First-principles data

CaZn2CoTe4 (P3m1) by DFT-r2SCAN -> maximum on-site magnetic moment 2.05 μB, abs(P(EF)) 19 %
ScGa2CrSe6 (Pmn2_1) by r2SCAN+rVV10 (remark: the magnetic order is undecided) -> maximum on-site magnetic moment 2.94 μB, magnetisation μ0M 0.00 T, energy advantage of parallel spin alignment over the best alternative arrangement 0.0 meV per magnetic atom
TmCrGe (P-62m) by DFT-r2SCAN (remark: 4f moments left out) -> maximum on-site magnetic moment 3.50 μB, magnetisation μ0M 0.00 T, abs(P(EF)) 0.00 %, energy advantage of parallel spin alignment over the best alternative arrangement -288 meV per magnetic atom
CrZn3P4 (R-3m) by r2SCAN+rVV10 -> maximum on-site magnetic moment 3.18 μB, magnetisation μ0M 0.00 T, abs(P(EF)) 0.00 %, energy advantage of parallel spin alignment over the best alternative arrangement -59 meV per magnetic atom
Ti12Cr12C5 (F-43m) by DFT-r2SCAN -> maximum on-site magnetic moment 2.89 μB, magnetisation μ0M 0.40 T, abs(P(EF)) 4 %
Mn2Pd (Cmcm) by DFT-r2SCAN -> maximum on-site magnetic moment 4.00 μB, magnetisation μ0M 0.00 T, abs(P(EF)) 0.00 %, energy advantage of parallel spin alignment over the best alternative arrangement -247 meV per magnetic atom
Ba2BiCoO6 (I4/mmm) by DFT-r2SCAN (remark: the magnetic order is undecided) -> maximum on-site magnetic moment 2.72 μB, magnetisation μ0M 0.00 T
YCoC (Cmcm) by DFT-r2SCAN -> maximum on-site magnetic moment 1.09 μB, magnetisation μ0M 0.29 T, abs(P(EF)) 29 %, energy advantage of parallel spin alignment over the best alternative arrangement 29.8 meV per magnetic atom